Simulation summary

The complex formed by interstitial Si and a substitutional Ge dopant in c-Si (charge -1, spin 1/2, about Cs symmetry, nucleus: Si with 4 Si at 2.36 to 2.37 Å, 2.94 Å from the atom with the most spin, mean of 2 alike) was studied in DD-PBE0 on HSE06 geometries (remark: probably depends on the cell's size; sensitive to the k-mesh), where its local spin population from Voronoi analysis equals 0.028 electrons. Within PBEsol on HSE06 geometries, F on C's site next to a vacancy of Si in 4H-SiC in P63mc (4H polytype, charge +2, spin 3/2, on the hexagonal site of Si and the quasi-cubic site of C, about Cs symmetry, nucleus: Si with 4 C at 1.85 to 1.90 Å, 1.85 Å from the atom with the most spin, mean of 2 alike, the lower in isotropic coupling's size of 2 such) (remark: a state with opposed spins is lower; not HSE06's ground state) is found to have a local spin population from Voronoi analysis of 0.015 electrons. Y on the Si site in β-Si<sub>3</sub>N<sub>4</sub> (charge 0, spin 1/2, about Cs symmetry, nucleus: Si with 4 N at 1.70 to 1.73 Å, 1.73 Å from the atom with the most spin) was studied in DD-PBE0 on HSE06 geometries, where its local spin population from Voronoi analysis equals 0.006 electrons. Within PBEsol on HSE06 geometries, the complex formed by Ge on the Si site and B on the Si site in low quartz (SiO<sub>2</sub>) (charge 0, spin 1/2, about C1 symmetry, nucleus: Si with 4 O at 1.61 Å, 4.26 Å from the atom with the most spin) is found to have a local spin population from Voronoi analysis of 0.000 electrons. The complex formed by an O vacancy defect and an O vacancy defect in monoclinic HfO<sub>2</sub> in P2<sub>1</sub>/c (charge +1, spin 1/2, on the O site with 4 Hf at a mean 2.20 Å and the O site with 3 Hf at a mean 2.08 Å, about C1 symmetry, nucleus: Hf with 5 O at 2.02 to 2.16 Å, 4.06 Å from the atom with the most spin) was studied in PBEsol on HSE06 geometries, where its local spin population from Voronoi analysis equals 0.151 electrons.